Calculated properties

Formula & Space group & Theory & Remark & Mg2ZnO3–Mg2CdO3 mixing energy (C2/c endmembers as reference) [meV/atom] \\
\hline
Mg4ZnCdO6 & C2, No. 5 & vdW-DF-cx & doubtful: it includes the strain energy of another functional's geometry & 9.260 \\